First-principles data

Within PBEsol on HSE06 geometries, an As dopant on a Si site paired with the Si vacancy in quartz (silica) (#154) (charge 0, spin 1/2, about C1 symmetry, nucleus: As with 4 O at 1.60 to 1.73 Å, part of the defect, 3.85 Å from the atom with the most spin) (remark: the isotropic part lacks core polarization; in a test radical the isotropic part was over 25% off the all-electron value) is found to have a ⁷⁵As isotropic hfcc of -1.06 MHz and a ⁷⁵As anisotropic HFCC (A∥ − A_iso)/2 of 0.21 MHz.
Within r2SCAN on HSE06 geometries, a vacancy of Ga next to interstitial H in zinc-blende GaAs (F-43m) (charge 0, spin 1, about Cs symmetry, nucleus: As with 3 Ga at 2.44 to 2.47 Å, 3.68 Å from the atom with the most spin) (remark: the ground state is unsure; the isotropic part lacks core polarization; in a test radical the isotropic part was over 25% off the all-electron value) is found to have a ⁷⁵As isotropic hfcc of 185 MHz and a ⁷⁵As anisotropic HFCC (A∥ − A_iso)/2 of 32.3 MHz.
Within PBEsol on HSE06 geometries, an As dopant on a N site in 2H-aluminum nitride (charge +2, spin 1, about Cs symmetry, nucleus: As with 4 Al at 2.31 to 2.49 Å, part of the defect and with the most spin) (remark: the isotropic part lacks core polarization; in a test radical the isotropic part was over 25% off the all-electron value) is found to have a ⁷⁵As isotropic hfcc of 42.0 MHz and a ⁷⁵As anisotropic HFCC (A∥ − A_iso)/2 of -90.4 MHz.